Within r2SCAN molecular dynamics, the recoil ejection of GeH from the surface of Si0.5Ge0.5(100) with Si-bonded OH and Ge-bonded H on each dimer, placed on alternate sides of the row (outward-normal kick to the whole GeH group, 2 Ge-Ge and 1 Ge-Si bonds to the surface, Ge 2.09 Å below the highest atom, 1.22 nm² cell, 0 K) (remark: not checked against measurements) is found to have a threshold recoil energy (at which the Ge leaves as Ge) of 7.88 eV.
The recoil ejection of Zn from the surface of rearranged form of amorphous InGaZnO4 with OH, then modified (OH replaced by Br: 3.4 per nm²) (kick along the outward normal to the Zn atom, which has 3 Zn-O and 1 Zn-Br bonds to the surface and lies 1.80 Å below the highest atom, 1.16 nm² cell at 0 K) was studied in r2SCAN molecular dynamics (remark: not checked against measurements; it probably has to squeeze past another atom; a learned potential made the glass), where its threshold recoil energy equals 13.0 eV and its threshold recoil energy divided by the unrelaxed removal energy equals 1.75.
The recoil ejection of CuN from the surface of N-modified Cu(111) (4.6 N nm⁻² added to the bare surface) (kick along the outward normal to the entire CuN group with the ligands it shares with neighbours, 8 Cu–Cu, 1 Cu–N and 3 N–Cu surface bonds, Cu 0.27 Å beneath the top atom, cell area 0.66 nm², 0 K) was studied in r2SCAN molecular dynamics (remark: this method missed its lab check on differences between elements' cohesive energies; the threshold for a recoil of one of its atoms alone could be quite different), where its threshold recoil energy (at which the Cu leaves as Cu) equals 7.80 eV.
The recoil ejection of MoH from the surface of H-modified Mo(110) (7.2 H nm⁻² added to the bare surface) (kick along the outward normal to the entire MoH group with the ligands it shares with neighbours, 10 Mo–Mo, 1 Mo–H and 2 H–Mo surface bonds, Mo 1.11 Å beneath the top atom, cell area 0.84 nm², 0 K) was studied in r2SCAN molecular dynamics (remark: this method missed its lab check on differences between elements' cohesive energies; it passes close to another atom), where its threshold recoil energy (at which the Mo leaves as Mo) equals 7.88 eV.
Within r2SCAN molecular dynamics, the recoil ejection of SiF from the surface of H-capped Si(110) (one H per first-layer Si) functionalized with 7.2 F per nm² by displacement of H (outward momentum normal to the surface imparted to the entire SiF moiety, attached via 3 Si–Si bonds with its Si lying 1.33 Å beneath the topmost atom, 1.25 nm² simulation cell, 0 K) (remark: this method missed its lab check on differences between elements' cohesive energies; a weaker kick sends it skimming sideways, and might free it in the end; the threshold for a recoil of one of its atoms alone could be quite different) is found to have a threshold recoil energy of 8.64 eV and a threshold recoil energy divided by the unrelaxed removal energy of 1.34.
Within r2SCAN molecular dynamics, the recoil ejection of H from the surface of H-modified W(110) (21.2 H nm⁻² added to the bare surface) (PKA: outermost H with 2 H–W bonds to the surface, direction: outward normal, cell: 0.85 nm², temperature: 0 K) (remark: this method missed its lab check on differences between elements' cohesive energies) is found to have a threshold recoil energy of 2.91 eV and a threshold recoil energy divided by the unrelaxed removal energy of 1.01.
The recoil ejection of O from the surface of clean TiN(100) surface after addition of 8.4 O/nm² (PKA: outermost O with 2 O–Ti bonds to the surface, direction: outward normal, cell: 0.71 nm², temperature: 0 K) was studied in r2SCAN molecular dynamics (remark: not checked against measurements), where its threshold recoil energy equals 10.5 eV and its threshold recoil energy divided by the unrelaxed removal energy equals 1.20.
Within r2SCAN molecular dynamics, the recoil ejection of ZrBr3 from the surface of m-ZrO2(-111) surface, modified from bare by replacing O with 2 Br (6.8 nm⁻²) (ZrBr3 launched as a whole along the outward normal, its Zr having 3 bonds to surface Br and lying 2.12 Å below the outermost atom, 1.33 nm² surface cell, T = 0 K) (remark: not checked against measurements; may be off, as the trajectory didn't conserve energy well; the threshold for a recoil of one of its atoms alone could be quite different) is found to have a threshold recoil energy at which the Zr leaves as ZrBr4 of 2.26 eV.
The recoil ejection of HfF3 from the surface of fluorinated monoclinic HfO2(001), with 7.6 bridging F per nm², then modified (O replaced by 2 F: 0.9 per nm²) (kick along the outward normal to the group HfF3 as a whole with ligands that it shared with its neighbours, which has 4 Hf-O and 3 F-Hf bonds to the surface and whose Hf lies 2.30 Å below the highest atom, 1.06 nm² cell at 0 K) was studied in r2SCAN molecular dynamics (remark: not checked against measurements; may be off, as the trajectory didn't conserve energy well; a weaker kick sends it skimming sideways, and might free it in the end; the threshold for a recoil of one of its atoms alone could be quite different), where its threshold recoil energy at which the Hf leaves as HfF3O equals 23.9 eV.
Within r2SCAN molecular dynamics, the recoil ejection of O from the surface of pristine (111) facet of Cu2O (O knocked outward at 0° to the surface normal, starting 0.01 Å below the highest atom, 3 O-Cu bonds to the substrate, 1.24 nm² supercell at 0 K) (remark: not checked against measurements) is found to have a threshold recoil energy of 7.01 eV and a threshold recoil energy divided by the unrelaxed removal energy of 1.05.